Computed values

the aqueous cleavage of the Si-N bond of Si(NH2)3-NH2 (a cluster model of silicon nitride) by water (helped by NH4⁺), 3 further explicit waters, etchant at 1 mol/L, associative path by B3LYP-D4/C-PCM (remark: this method missed its lab check; ωB97M-V's Si-N barriers are far below those from measured etch rates) -> G(top) − G(bottom) at 25 °C for the two points that set the ωB97M-V barrier 45.4 kJ mol⁻¹
F⁻-mediated splitting of SiHF2-GeH3 (SiGe model cluster) at its Si–Ge bond under aqueous conditions, 1 M etchant, 3 more waters treated explicitly, associative channel by B3LYP-D4/C-PCM (remark: this method missed its lab check; ωB97M-V's barriers for Ge and SiGe are far above those from measured etch rates) -> G(top) − G(bottom) at 25 °C for the two points that set the ωB97M-V barrier 60.8 kJ mol⁻¹
F⁻-induced Si–Si bond breaking in water at a Si(OH)F-Si edge position of the H-passivated Si10 cage mimicking Si(100), 1 M etchant, 3 more waters treated explicitly, associative channel by B3LYP-D4/C-PCM (remark: this method missed its lab check) -> G(top) − G(bottom) at 25 °C for the two points that set the ωB97M-V barrier 15.8 kJ mol⁻¹
the aqueous cleavage of the Ge-Ge bond of Ge(GeH3)(OH)2-GeH3 (a cluster model of germanium) by F⁻, 3 further explicit waters, etchant at 1 mol/L, direct path with no adduct by B3LYP-D4/C-PCM (remark: this method missed its lab check; ωB97M-V's barriers for Ge and SiGe are far above those from measured etch rates) -> G(top) − G(bottom) at 25 °C for the two points that set the ωB97M-V barrier 125.0 kJ mol⁻¹